wurtzite zinc(II) oxide, Vac_Zn-H_i pair, charge 0, spin 1/2, about C1 symmetry, nucleus: Zn with 4 O at 1.94 to 2.00 Å, 2.0 Å from the atom with the most spin, the lower in isotropic coupling's size of 2 such
functional: r2SCAN on HSE06 geometries
remark: the isotropic part lacks core polarization
⁶⁷Zn Fermi contact parameter a: -17.0 MHz
axial hyperfine parameter b(⁶⁷Zn) (where A∥ = a + 2b): -1.74 MHz